DFT results

With r2SCAN meta-GGA, we obtain for OsLiB [Fdd2] (spin-restricted) a computed VBM–CBM gap of 0.00 eV.
With r2SCAN meta-GGA, we obtain for FeTcMoB2 [Cmmm] a formation energy of -0.40 eV per atom.
With HSE06+D3, we obtain for BiPb2O4Cl [P4mm] a computed smallest direct band-gap energy E_g,dir of 1.84 eV and a volumetric mass density of 9.35 g/cm3.
Calculations on Al2Cs5F11 [P4mm] with r2SCAN meta-GGA yield a formation energy of -3.38 eV per atom.